BiPd in P21/c / r²SCAN / shortest distance from Pd to another atom 2.851 Å